DFT results

| Formula | System | Method | Remark | Momentum-transport cross section for collisions at 100 eV [Å²] | Momentum-transport cross section for collisions at 300 eV [Å²] | Momentum-transport cross section for collisions at 1000 eV [Å²] | Momentum-transport cross section for collisions at 3000 eV [Å²] |
|---|---|---|---|---|---|---|---|
| an isolated pair of neutral V and Sb atoms | lowest electronic state found, classical scattering by the repulsive part of the potential, by centre-of-mass energy | scalar-relativistic ωB97M-V | not checked against measurements | 4.64 | 2.82 | 1.45 | 0.755 |
| isolated Ni⁰–Rb⁰ atom pair | classical trajectories on the repulsive branch of the lowest potential curve found, at the stated c.m. energy | scalar-relativistic LDA | not checked against measurements | 3.66 | 2.34 | 1.34 | 0.689 |
| isolated Si⁰–Os⁰ atom pair | classical trajectories on the repulsive branch of the lowest potential curve found, at the stated c.m. energy | scalar-relativistic PBE0 | not checked against measurements | 3.87 | 2.42 | 1.27 | 0.649 |
| isolated Ba⁰–Re⁰ atom pair | classical trajectories on the repulsive branch of the lowest potential curve found, at the stated c.m. energy | scalar-relativistic PBE0 | not checked against measurements | 5.66 | 3.77 | 2.20 | 1.24 |
| isolated Mg⁰–Sn⁰ atom pair | classical trajectories on the repulsive branch of the lowest potential curve found, at the stated c.m. energy | scalar-relativistic PBE0 | not checked against measurements | 3.77 | 2.27 | 1.12 | 0.530 |
| isolated Cr⁰–Se⁰ atom pair | classical trajectories on the repulsive branch of the lowest potential curve found, at the stated c.m. energy | scalar-relativistic r²SCAN | not checked against measurements | 3.82 | 2.35 | 1.21 | 0.601 |
| isolated Hf⁰–Ir⁰ atom pair | classical trajectories on the repulsive branch of the lowest potential curve found, at the stated c.m. energy | scalar-relativistic Hartree-Fock | not checked against measurements | 5.08 | 3.48 | 2.13 | 1.27 |
| isolated Li⁰–Sb⁰ atom pair | classical trajectories on the repulsive branch of the lowest potential curve found, at the stated c.m. energy | scalar-relativistic ωB97M-V | not checked against measurements | 2.22 | 1.18 | 0.490 | 0.196 |
| isolated Be⁰–Os⁰ atom pair | classical trajectories on the repulsive branch of the lowest potential curve found, at the stated c.m. energy | scalar-relativistic r²SCAN | not checked against measurements | 2.34 | 1.33 | 0.629 | 0.279 |
| an isolated pair of neutral In and Au atoms | lowest electronic state found, classical scattering by the repulsive part of the potential, by centre-of-mass energy | scalar-relativistic Hartree-Fock | not checked against measurements | 5.84 | 3.81 | 2.18 | 1.23 |
| isolated Ru⁰–Pb⁰ atom pair | classical trajectories on the repulsive branch of the lowest potential curve found, at the stated c.m. energy | scalar-relativistic ωB97M-V | not checked against measurements | 5.70 | 3.70 | 2.12 | 1.19 |
| isolated C⁰–K⁰ atom pair | classical trajectories on the repulsive branch of the lowest potential curve found, at the stated c.m. energy | scalar-relativistic CCSD(T) | not checked against measurements | 2.06 | 1.13 | 0.452 | 0.174 |
| isolated Mn⁰–Ge⁰ atom pair | classical trajectories on the repulsive branch of the lowest potential curve found, at the stated c.m. energy | scalar-relativistic LDA | not checked against measurements | 3.58 | 2.22 | 1.15 | 0.586 |
| an isolated pair of neutral F and Ir atoms | lowest electronic state found, classical scattering by the repulsive part of the potential, by centre-of-mass energy | scalar-relativistic ωB97M-V | not checked against measurements | 3.01 | 1.87 | 1.00 | 0.497 |
| isolated Se⁰–Lu⁰ atom pair | classical trajectories on the repulsive branch of the lowest potential curve found, at the stated c.m. energy | scalar-relativistic ωB97M-V | not checked against measurements | 4.77 | 3.03 | 1.70 | 0.951 |
| an isolated pair of neutral Mg and Ar atoms | lowest electronic state found, classical scattering by the repulsive part of the potential, by centre-of-mass energy | scalar-relativistic CCSD(T) | not checked against measurements | 3.12 | 1.56 | 0.706 | 0.287 |